DFT results

Within r²SCAN, a Zn atom (bonded to 4 O; 3.28 Å from the defect) at interstitial H (charge -1; as H on metal; nearest metals Zn at 1.7 Å, Zn at 1.8 Å, Zn at 2.7 Å, Zn at 3.0 Å and Zn at 3.3 Å) in amorphous gallium zinc oxide with an atomic Ga:Zn ratio of 1:2 (remark: such values missed their lab check; a learned potential made the glass; usually not the lowest form at this charge; includes a lasting rearrangement of the glass) is found to have a ⁶⁷Zn NMR quadrupolar coupling parameter C_Q of 13.0 MHz and an electric field gradient asymmetry parameter of 0.87.